Simulation summary

Sr3In2SnGe (Imm2) by vdW-DF3-opt2 → theoretical electronic band gap 0.0 eV
B2NP (Pmc21) by HSE06 (remark: doubtful: it includes the strain energy of another functional's geometry) → formation energy per atom -0.4 eV/atom
27R-SiC (R3m), (0001)-plane biaxial strain: -1.6% by r2SCAN → total energy per atom referenced to zero strain 10.72 meV atom⁻¹, average in-plane stress (tensile positive) -10.71 GPa
Cs5CuSb2 (R-3m) by PET-OMat-S+D3(BJ) (machine-learned potential) (remark: without LO-TO splitting) → ω_max(Γ) 220 1/cm
Lu2BiAsO8 (C2), (001)-plane biaxial strain: +1.2% by r2SCAN (remark: doubtful: the cells may differ in a second way, such as a distortion that only some of them made, so their differences needn't come from the stated change) → theoretical electronic band gap 1.9 eV
RbTlGe2Cl6 (R3) by PET-OMAD-S (machine-learned potential) → G_VRH 4.01 GPa, aggregate Young's modulus Y (VRH) 10.66 GPa, second-order elastic constant C11 14.37 GPa, second-order elastic constant C12 8.81 GPa, second-order elastic constant C13 7.73 GPa, second-order elastic constant C33 15.45 GPa
WCu5 (P-62m) by r2SCAN (remark: doubtful) → free-carrier plasma energy in the c direction 3.154 eV
ZrWN2 (P-6m2) by r2SCAN+SOC → formation energy per atom -0.8 eV/atom
Cu2Zn3 (R-3m) by HSE06 → formation energy per atom -0.1 eV/atom; vs expt.: Cu2Zn3 (phase not stated): formation enthalpy -16 kcal/mol (298 K)
HfSnGe2O8 (Cmm2) by r2SCAN → a 6.487 Å, b 6.533 Å, unit-cell edge length c 6.112 Å, density ρ 7.314 g/cm3, mean nearest-neighbour (NN) spacing 1.924 Å
MgV2O2F8 (C2/m) by HSE06+D3(BJ) → theoretical electronic band gap 5.6 eV
In3GaB2P6 (P3m1) by r2SCAN → formation energy per atom -0.1 eV/atom
AuCu2SbS4 (I-42m), +2% axial strain along [001] at fixed cross-section by r2SCAN → mean nearest-neighbour (NN) spacing 2.353 Å, shortest Au–X distance (X in the first shell) 2.509 Å, distance from Au to its farthest first-shell neighbor 2.509 Å
Ta3NbN4 (P-6m2) by rev-vdW-DF2 → formation energy per atom -1.3 eV/atom
Na2CN2 (C2/m) by HISS+SOC → theoretical electronic band gap 5.2 eV
A15 V3Ge, [110] axis strained uniaxially by +1.2% by HSE06 → DOS near EF (about ±0.2 eV) 0.822 states/eV per atom, total energy per atom referenced to zero strain -0.669 meV atom⁻¹, stress along the uniaxial loading direction (positive for tension) 1.974 GPa
W2Se3Te (P3m1), (0001)-plane biaxial strain: +1.5% by GW (G₀W₀@PBEsol) → theoretical electronic band gap 1.0 eV
MgLaNi2Sb2 (P-3m1), in the unit cell of MgLaNi2As2 by HSE06 → theoretical electronic band gap 0.0 eV
CsZnSbCl6 (P312) by r2SCAN+D3(BJ) → mean electronic dielectric constant ε∞ 3.016, orientationally averaged refractive index in the long-wavelength limit 1.737, birefringence n∥ − n⊥ relative to the optic axis -0.184
Hf2Ti2SSe7 (P3m1), +2% (0001) biaxial strain, out-of-plane dimension fixed by HSE06+D3(BJ) → theoretical direct gap Eg,dir 0.622 eV, total energy per atom referenced to zero strain 8.640 meV atom⁻¹, average in-plane stress (tensile positive) 3.066 GPa
ScAuO2 (P63/mmc), (0001)-plane biaxial strain: +1% by PBEsol (remark: doubtful) → electron band mass 0.77 m₀
CdHg3Zn2Se6 (P3m1) by r2SCAN → lowest optical phonon frequency at Γ (imaginary shown as negative) 15.55 1/cm, mean κ_lat (T = 300 K) 0.784 W/(m·K), basal-plane (⊥ c) lattice thermal conductivity at T = 300 K 0.963 W/(m·K), average κL at 300 K (isotopically pure) 0.790 W/(m·K)
In2Al3P2Sb3 (R3m), at 2 GPa by PBEsol (remark: without LO-TO splitting) → ω_max(Γ) 439 1/cm
MgGeP2 (P-4m2), -1.5% uniaxial strain along [100] by PET-OMat-S (machine-learned potential) (remark: without LO-TO splitting) → ω_max(Γ) 375 1/cm
SrLaSi4 (I-4m2) by PET-MAD-S 1.6 (machine-learned potential) → cell volume per atom 22 A^3/atom
CdHgZn3S5 (R3m) by PET-OMat-S+D3(BJ) (machine-learned potential) → G_VRH 24.41 GPa, aggregate Young's modulus Y (VRH) 65.27 GPa, second-order elastic constant C11 95.73 GPa, second-order elastic constant C12 50.54 GPa, second-order elastic constant C13 46.37 GPa, second-order elastic constant C33 124.8 GPa
RbNa2LaI6 (R3) by HSE06 → theoretical electronic band gap 4.6 eV
CoNiAl2 (P4/mmm) by HSE06 → DOS near EF (about ±0.2 eV) 0.182 states/eV per atom, spin polarization P close to the Fermi level 18.15 %, maximum site-projected spin moment 1.427 μ_B
PbGeSi6 (Cm) by PBEsol → cell volume per atom 22 A^3/atom
V6CN5 (Amm2) by PET-MAD-S 1.6 (machine-learned potential) → lowest optical phonon frequency at Γ (imaginary shown as negative) 152.0 1/cm
SrSnZnSb2 (Cmc21) by PET-MAD-S 1.6 (machine-learned potential) → lowest optical phonon frequency at Γ (imaginary shown as negative) 42.61 1/cm
Na2Li2SSe (P4mm) by PBEsol (remark: doubtful) → harmonic average of the effective mass of holes over crystal directions 0.648 m₀